First-principles data

Formula & Case & Method & Remark & ¹¹⁵In nuclear quadrupole coupling constant (C_Q) [MHz] \\
\hline
a-InZnO (In:Zn = 2:1) & In atom (bonded to 5 O; 3.22 Å from the defect) at an O vacancy holding two H (charge +2; as one H on metal and a hydroxyl; the missing O was bonded to 3 In and 1 Zn; nearest metals In at 2.1 Å, In at 2.1 Å, In at 2.6 Å, Zn at 2.9 Å and In at 3.2 Å) & HSE06 on r2SCAN geometries & such values missed their lab check, which had only other elements; a learned potential made the glass; the sign means little, as η is near 1 & 168 \\